Simulation summary

| Crystal | Symmetry | Case | Method | Result |
|---|---|---|---|---|
| NbSeTe | R3m | - | r2SCAN+D3(BJ) | density of states within about 0.2 eV of the Fermi energy 0.966 states/eV per atom; mean Fermi velocity ⟨vF⟩ 2.172 10⁵ m/s |
| Mg4HfAg5(101) surface | P4/mmm | film 12.5 angstroms in thickness | r2SCAN+SOC | density of states within about 0.2 eV of the Fermi energy 0.468 states/eV per atom |